{"compound": "manganese aluminate spinel", "space_group": "Fd-3m", "method": "GGA-PBEsol", "largest atomic spin magnetic moment [μ_B]": 3.817, "experiment": "ordered moment = 3.91 μB (cubic, for Mn, 4.2 K)"}
{"compound": "Ti3Cr2Fe2B3", "space_group": "R-3m", "method": "GGA-PBE", "largest atomic spin magnetic moment [μ_B]": 2.370}